ωB97M-V/SMD//B3LYP-D4 run on aqueous cleavage of the Si-Si bond of SiH3-SiH3 (a cluster model of silicon) by F⁻, 3 extra explicit H2O, [etchant] = 1 M, associative pathway (remark: this method missed its lab check) finished: electronic energy of the reactant complex relative to the separated reactants = -21.2 kJ/mol, electronic energy of the first transition state relative to the separated reactants (Si-F forms) = -1.5 kJ/mol, electronic energy of the first intermediate relative to the separated reactants (adduct) = -6.6 kJ/mol, electronic energy of the second intermediate relative to the separated reactants (with the bond broken and a new group on the center) = 33.8 kJ/mol, electronic energy of the third intermediate relative to the separated reactants (with the bond broken and a new group on the center) = 18.5 kJ/mol, electronic energy of the fourth transition state relative to the separated reactants (H transfer) = 35.3 kJ/mol